Computed values

Crystal & Space group & Theory & Result \\
\hline
Zn4Ti & Imma & r²SCAN & nearest neighbours (Zn–Zn) 2.44 Å; nearest neighbours (Ti–Zn) 2.73 Å \\
PtCuO4 & P21/c & r²SCAN & nearest neighbours (Cu–O) 1.95 Å; nearest neighbours (Pt–O) 1.95 Å \\